Computed values

HSE06 with spin-orbit coupling where it matters, at 300 K run on SmAgO2 (space group R-3m) (remark: without spin-orbit coupling) finished: HSE06 electron DOS mass = 0.63 mₑ
HSE06 with spin-orbit coupling where it matters, at 300 K run on β-NaFeO2-type zinc germanium nitride finished: HSE06 electron DOS mass = 0.22 mₑ